Within transition-state theory on r2SCAN+rVV10, the reaction [C6H5S]* + Ru(tmm)(CO)3 → [C6H5S]Ru(tmm)(CO)2* + CO (Ru(tmm)(CO)3 = tricarbonyl(trimethylenemethane)ruthenium) at a full inhibitor layer of benzenethiol (bound by PhSH → C6H5S* + ½ H2; 1.9 per nm²) on clean (0001) facet of Ru (1.57 nm² slab cell, gas phase at 10 Pa) (remark: not checked against measurements; from a constrained structure, not a true saddle; with estimated vibrations) is found to have a log10 of the pre-exponential factor for the reaction from the adsorbed state in s⁻¹ at 250 °C of 12.5 and a log10 of the rate constant from the adsorbed state in s⁻¹ at 250 °C of 2.4.
Within rev-vdW-DF2//r2SCAN+rVV10, the reaction Ru(acac)2(CO)2 → C12H13O6Ru* + H* (by C-H scission, with the H going to the surface's N; Ru(acac)2(CO)2 = bis(acetylacetonato)dicarbonylruthenium) at a full inhibitor layer of bis(dimethylamino)dimethylsilane (bound by SiMe2(NMe2)2 → SiC4H12N* + C2H6N*; 1.1 per nm²) on pristine TiN(100) (surface cell area 1.78 nm²) (remark: not checked against measurements) is found to have a transition-state energy relative to the separated reactants of 0.75 eV, an activation barrier from the adsorbed state of 1.57 eV, a ΔETS = ETS(with inhibitor) − ETS(without inhibitor), best site on each surface of 2.28 eV and a reaction energy from the separated reactants to the adsorbed products of 0.60 eV.
Within optB88-vdW//r2SCAN+rVV10, the reaction MoO2Cl2 → MoO2Cl(H)* + Cl* (addition of the surface's O-H to its oxo ligand, with what it took from the surface in brackets, in which further bonds part too) on aminated monoclinic HfO2(001), with 3.8 bridging NH2 and 3.8 bridging OH per nm² (1.06 nm² cell) (remark: r2SCAN+rVV10 missed its lab check on barriers; a lower path may exist; the saddle may be that of another motion; the slab has a lower form) is found to have an activation barrier from the adsorbed state of 1.09 eV and a transition-state energy relative to the separated reactants of -0.59 eV.
(cyclopentadienyl)tris(dimethylamido)hafnium adsorbed on α-cristobalite SiO2(101) with 4.9 Si-H per nm² (1.63 nm² cell) was studied in transition-state theory on HSE06-D3(BJ)//r2SCAN+rVV10 (remark: not checked against measurements), where its base-10 logarithm of the rate constant for desorption of the intact molecule in s⁻¹ at 150 °C equals 11.1 and its base-10 logarithm of the rate constant for desorption of the intact molecule in s⁻¹ at 250 °C equals 12.6.
The reaction O-[C4H12NSi]* + HfCl4 → O-HfCl3* + [C4H12NSi]Cl at a full inhibitor layer of bis(dimethylamino)dimethylsilane (bound by SiMe2(NMe2)2 + H* → SiC4H12N* + C2H7N; 1.4 per nm²), less one molecule per cell, on Cu2O(100) with 5.6 bridging OH/nm² (model of native copper oxide) (1.43 nm² slab cell, gas phase at 10 Pa) was studied in transition-state theory on HSE06-D3(BJ)//r2SCAN+rVV10 (remark: not checked against measurements; with estimated vibrations), where its base-10 logarithm of the per-site net rate in s⁻¹ at 150 °C, assuming no competing reactions equals -13.6, its base-10 logarithm of the per-site net rate in s⁻¹ at 250 °C, assuming no competing reactions equals -8.5 and its base-10 logarithm of the per-site net rate in s⁻¹ at 350 °C, assuming no competing reactions equals -5.0.
The reaction Mo(PhEt)2 → Mo(PhEt)* + PhEt (Mo(PhEt)2 = bis(ethylbenzene)molybdenum) on a-Al2O3 surface covered with fluorine at 7.2 atoms/nm² (surface cell area 2.22 nm²) was studied in HSE06-D3(BJ)//r2SCAN+rVV10 (remark: r2SCAN+rVV10 missed its lab check on barriers; a higher saddle may lie on the way; a lower path may exist; a structure isn't fully relaxed; its electronic state is in doubt; one patch of a glass that a learned potential made; the saddle covers only part of the step; the slab has a lower form), where its transition-state energy relative to the separated reactants equals 1.14 eV.
Within transition-state theory on r2SCAN+rVV10, bis(ethylcyclopentadienyl)ruthenium adsorbed on a full inhibitor layer of (dimethylamino)trimethylsilane (bound by SiMe3(NMe2) → SiC5H14N* + ½ H2; 1.9 per nm²) on bare Cu(110) (1.08 nm² cell, gas at 10 Pa) (remark: not checked against measurements; with estimated vibrations) is found to have a log10 of the fractional coverage of physisorbed or chemisorbed intact molecules in equilibrium with the gas at 250 °C, not counting reactions of -7.1.
The reaction GeCl4 → GeCl3* + Cl* on hydrogen-passivated Si0.5Ge0.5(100)-(2×1) surface with a single H on every dimer atom (1.22 nm² slab cell, gas phase at 10 Pa) was studied in transition-state theory on r2SCAN+rVV10 (remark: this method missed its lab check on sticking probabilities; one random arrangement of the alloy; other bonds change too; with estimated vibrations), where its log10 of the pre-exponential factor for the reaction from the adsorbed state in s⁻¹ at 250 °C equals 12.4 and its log10 of the rate constant from the adsorbed state in s⁻¹ at 250 °C equals -2.6.
The reaction pyridine → C5H4N* + H* (by C-H scission, on the surface's metal atoms) on bare TaN(100), cubic phase, distorted (surface cell area 1.54 nm²) was studied in r2SCAN+rVV10 (remark: a structure isn't fully relaxed; the ideal slab's distortion is peculiar to this cell), where its C–H separation at the saddle point for the bond that breaks equals 1.47 Å, its lower bound for the imaginary normal-mode frequency of the first-order saddle point equals 591 1/cm and its ZPE contribution to the energy of the transition state measured from the separated reactants equals -0.14 eV.
Within optB88-vdW//r2SCAN+rVV10, the reaction [C5H7O2]* + WF6 → F* + [C5H7O2]WF5* at a full inhibitor layer of acetylacetone (enol) (bound by Hacac → C5H7O2* + ½ H2; 2.7 per nm²) on clean (110) facet of W (surface cell area 1.48 nm²) (remark: not checked against measurements; the adsorbed precursor is ionized, so this holds only at about one per cell) is found to have an activation barrier from the adsorbed state of 1.60 eV.
The reaction MoCl5 → MoCl4* + Cl* at a full inhibitor layer of acetylacetone (enol) (bound by Hacac + OH* → C5H7O2* + H2O; 3.0 per nm²) on hydroxylated m-ZrO2(-111), bridging OH coverage 4.5 nm⁻² (1.33 nm² slab cell, gas phase at 10 Pa) was studied in transition-state theory on HSE06-D3(BJ)//r2SCAN+rVV10 (remark: not checked against measurements; from a constrained structure, not a true saddle; the adsorbed precursor is ionized, so this holds only at about one per cell; the inhibitors move aside, over an unknown barrier; the product can fall back, so it assumes a further step that takes 1 s; the top may be a constrained point on the way into the layer; with estimated vibrations), where its base-10 logarithm of the per-site net rate in s⁻¹ at 250 °C, assuming no competing reactions equals -11.4.
The reaction Mo(CO)6 → Mo(CO)5* + CO* at a full inhibitor layer of ethanethiol (bound by EtSH → C2H5S* + ½ H2; 5.9 per nm²), less one molecule per cell, on bare Mo(110) (1.54 nm² cell, gas at 10 Pa) was studied in transition-state theory on r2SCAN+rVV10 (remark: not checked against measurements; from a constrained structure, not a true saddle; the inhibitors move aside, over an unknown barrier; the top may be a constrained point on the way into the layer; with estimated vibrations), where its base-10 logarithm of the per-site net rate in s⁻¹ at 150 °C, assuming no competing reactions equals -15.3, its base-10 logarithm of the per-site net rate in s⁻¹ at 250 °C, assuming no competing reactions equals -13.0 and its base-10 logarithm of the per-site net rate in s⁻¹ at 350 °C, assuming no competing reactions equals -11.4.
Tricarbonyl(trimethylenemethane)ruthenium adsorbed on pristine NiAl(110) (surface cell area 0.92 nm²) was studied in r2SCAN+rVV10 (remark: the adsorbed molecule has a nearly broken bond), where its shortest distance from the molecule's C to the surface's Ni equals 1.84 Å, its shortest distance from the molecule's O to the surface's Al equals 1.97 Å, its shortest distance from the molecule's Ru to the surface's Al equals 2.71 Å, its relative lengthening of the molecule's most elongated Ru-C bond upon adsorption equals 50 % and its Bader net charge of the adsorbate equals -1.97 e.
Within transition-state theory on optB88-vdW//r2SCAN+rVV10, the reaction Si-H* + Ru(PhEt)(Et-chd) → Si-Ru(Et-chd)(PhEt·H)* (Ru(PhEt)(Et-chd) = (1-ethyl-1,4-cyclohexadiene)(ethylbenzene)ruthenium) on (0001)-oriented 4H-SiC whose topmost Si atoms each carry one chemisorbed H (0.98 nm² slab cell, gas phase at 10 Pa) (remark: r2SCAN+rVV10 missed its lab check on sticking probabilities; a higher saddle may lie on the way; a lower path may exist; crowded by its periodic images; on the hexagonally stacked one of this polytype's two terraces; with estimated vibrations) is found to have a log10 of the rate constant from the adsorbed state in s⁻¹ at 250 °C of -9.9.
Within transition-state theory on ωB97M-V//r2SCAN+rVV10, the reaction O-[C3H9Si]* + TiCl4 → O-TiCl3* + [C3H9Si]Cl at a full inhibitor layer of (dimethylamino)trimethylsilane (bound by SiMe3(NMe2) + H* → SiC3H9* + C2H7N; 3.4 per nm²) on amorphous TiO2 with 4.1 OH per nm² (1.46 nm² cell, gas at 10 Pa) (remark: not checked against measurements; one patch of a glass that a learned potential made; with estimated vibrations) is found to have an Arrhenius parameter Ea for the rate constant from the adsorbed state at 250 °C of 1.57 eV, a log10 of the rate constant from the adsorbed state in s⁻¹ at 250 °C of -2.0, a log10 of the back-reaction rate constant in s⁻¹ at 250 °C of 1.0 and a log10 of the reaction probability at 250 °C of -8.3.
Within optB88-vdW//r2SCAN+rVV10, tricarbonyl(trimethylenemethane)ruthenium adsorbed on hydroxylated rutile SnO2(110) (4.7 terminal and 4.7 bridging OH per nm²) (surface cell area 1.29 nm²) (remark: not checked against measurements; sensitive to the slab's thickness) is found to have a molecular ΔE_ads (negative for binding) of -0.64 eV.